Simulation summary

loss of the hfac ligand from gas-phase InCl2(hfac) to give InCl2, hfac: hexafluoroacetylacetonato; PBE0-D3(BJ)//ωB97X-D3(BJ) (remark: not checked against measurements); bond dissociation energy (BDE) at 0 K 3.65 eV
gas-phase dissociation Zr(GeH3)(NMe2)3 → Zr(GeH3)(NMe2)2 + NMe2; B2GP-PLYP-D3(BJ)//ωB97X-D3(BJ) (remark: not checked against measurements); bond dissociation energy (BDE) at 0 K 4.18 eV
gas-phase dissociation CoCp(SMe2) → Co(SMe2) + Cp; ωB97M-V//ωB97X-D3(BJ) (remark: not checked against measurements; a ground state's spin is unsure); bond dissociation energy (BDE) at 0 K 3.73 eV
the gas-phase dissociation MgCpPh → MgPh + Cp; r2SCAN-D4//ωB97X-D3(BJ) (remark: not checked against measurements); bond dissociation energy (BDE) at 0 K 3.46 eV
gas-phase dissociation Si(OMe)3(dmp) → Si(OMe)2(dmp) + OCH3, dmp: 3-dimethylaminopropyl; B2GP-PLYP-D3(BJ)//ωB97X-D3(BJ) (remark: not checked against measurements); bond dissociation energy (BDE) at 0 K 5.10 eV
gas-phase dissociation P(NH2)(OtBu)2 → P(NH2)(OtBu) + OtBu; ωB97M-V//ωB97X-D3(BJ) (remark: not checked against measurements); bond dissociation energy (BDE) at 0 K 3.92 eV
gas-phase dissociation NbF5(PMe3) → NbF4(PMe3) + F; ωB97M-V//ωB97X-D3(BJ) (remark: not checked against measurements); bond dissociation energy (BDE) at 0 K 5.32 eV
gas-phase dissociation NbCl5(py) → NbCl4(py) + Cl, py: pyridine; PBE0-D3(BJ)//ωB97X-D3(BJ) (remark: not checked against measurements); bond dissociation energy (BDE) at 0 K 2.94 eV
the gas-phase dissociation Mg(OH)(Me-amd) → Mg(OH) + Me-amd, Me-amd: N,N'-dimethylacetamidinato; ωB97M-V//ωB97X-D3(BJ) (remark: not checked against measurements); bond dissociation energy (BDE) at 0 K 4.37 eV
gas-phase dissociation CuCp(OH2) → Cu(OH2) + Cp; CCSD(T)//ωB97X-D3(BJ) (remark: not checked against measurements); bond dissociation energy (BDE) at 0 K 3.39 eV
gas-phase dissociation TiCl4(thf) → TiCl4 + THF, thf: tetrahydrofuran; ωB97M-V//ωB97X-D3(BJ) (remark: not checked against measurements); bond dissociation energy (BDE) at 0 K 0.61 eV
the gas-phase dissociation ZrCl4(C2H4) → ZrCl3(C2H4) + Cl; CCSD(T)//ωB97X-D3(BJ) (remark: not checked against measurements); bond dissociation energy (BDE) at 0 K 4.07 eV
gas-phase dissociation Fe(cod) → Fe + cod, cod: 1,5-cyclooctadiene; ωB97M-V//ωB97X-D3(BJ) (remark: not checked against measurements; spin-contaminated); bond dissociation energy (BDE) at 0 K 0.65 eV
reaction TiCl4(AsH3)(g) → TiCl3(AsH3)(g) + Cl(g); CCSD(T)//ωB97X-D3(BJ) (remark: not checked against measurements; some of this molecule's thresholds have a large triples correction); bond dissociation energy (BDE) at 0 K 3.44 eV
gas-phase dissociation GeMe3(O2CH) → GeMe2(O2CH) + CH3; CCSD(T)//ωB97X-D3(BJ) (remark: not checked against measurements); bond dissociation energy (BDE) at 0 K 3.54 eV
the gas-phase dissociation MgCp(iPr) → Mg(iPr) + Cp; ωB97M-V//ωB97X-D3(BJ) (remark: not checked against measurements); bond dissociation energy (BDE) at 0 K 3.59 eV
gas-phase dissociation WCl5(OSiMe3) → WCl5 + OSiMe3; r2SCAN-D4//ωB97X-D3(BJ) (remark: not checked against measurements); bond dissociation energy (BDE) at 0 K 3.68 eV
gas-phase dissociation SbH2(OtBu) → SbH(OtBu) + H; r2SCAN-D4//ωB97X-D3(BJ) (remark: not checked against measurements); bond dissociation energy (BDE) at 0 K 2.60 eV
the gas-phase dissociation Y(OH)(OEt)2 → Y(OEt)2 + OH; CCSD(T)//ωB97X-D3(BJ) (remark: not checked against measurements); bond dissociation energy (BDE) at 0 K 5.30 eV
the gas-phase dissociation InMe(NEt2) → In(NEt2) + CH3; CCSD(T)//ωB97X-D3(BJ) (remark: not checked against measurements); bond dissociation energy (BDE) at 0 K 0.72 eV
reaction TaF4(NH2)(g) → TaF4(g) + NH2(g); CCSD(T)//ωB97X-D3(BJ) (remark: not checked against measurements); bond dissociation energy (BDE) at 0 K 4.23 eV
reaction ZrF4(OH2)(g) → ZrF3(OH2)(g) + F(g); CCSD(T)//ωB97X-D3(BJ) (remark: not checked against measurements); bond dissociation energy (BDE) at 0 K 6.78 eV
gas-phase dissociation SnF(hmds) → Sn(hmds) + F, hmds: bis(trimethylsilyl)amido; PBE0-D3(BJ)//ωB97X-D3(BJ) (remark: not checked against measurements); bond dissociation energy (BDE) at 0 K 5.11 eV
the gas-phase dissociation ScCl2(NHtBu) → ScCl(NHtBu) + Cl; CCSD(T)//ωB97X-D3(BJ) (remark: not checked against measurements); bond dissociation energy (BDE) at 0 K 5.43 eV
the gas-phase dissociation GeCl2(OMe2) → GeCl(OMe2) + Cl; CCSD(T)//ωB97X-D3(BJ) (remark: not checked against measurements); bond dissociation energy (BDE) at 0 K 4.11 eV
the gas-phase dissociation Ti(NHMe)(NMe2)3 → Ti(NHMe)(NMe2)2 + NMe2; r2SCAN-D4//ωB97X-D3(BJ) (remark: not checked against measurements); bond dissociation energy (BDE) at 0 K 3.30 eV
gas-phase dissociation TeMe(OSiMe3) → Te(OSiMe3) + CH3; r2SCAN-D4//ωB97X-D3(BJ) (remark: not checked against measurements); bond dissociation energy (BDE) at 0 K 2.04 eV
gas-phase dissociation Cu(nacnac)(NCMe) → Cu(nacnac) + MeCN, NCMe: acetonitrile, nacnac: N,N'-dimethyl-2,4-pentanediiminato; ωB97M-V//ωB97X-D3(BJ) (remark: not checked against measurements); bond dissociation energy (BDE) at 0 K 0.83 eV
gas-phase dissociation BCl3(PMe3) → BCl2(PMe3) + Cl; CCSD(T)//ωB97X-D3(BJ) (remark: not checked against measurements); bond dissociation energy (BDE) at 0 K 4.67 eV
gas-phase dissociation CoCp(C4H6) → Co(C4H6) + Cp, ligand: butadiene; r2SCAN-D4//ωB97X-D3(BJ) (remark: not checked against measurements; the double hybrid and the other functionals disagree; a ground state's spin is unsure); bond dissociation energy (BDE) at 0 K 4.23 eV
gas-phase dissociation Sn(Me-amd)2 → Sn(Me-amd) + Me-amd, Me-amd: N,N'-dimethylacetamidinato; PBE0-D3(BJ)//ωB97X-D3(BJ) (remark: not checked against measurements); bond dissociation energy (BDE) at 0 K 2.97 eV
the gas-phase dissociation WCl5(NEt2) → WCl4(NEt2) + Cl; r2SCAN-D4//ωB97X-D3(BJ) (remark: not checked against measurements); bond dissociation energy (BDE) at 0 K 2.51 eV